compound; space group; functional; mean atomic volume [Å^3/atom]
V3Mo3RhGa; R3; PBEsol; 14.1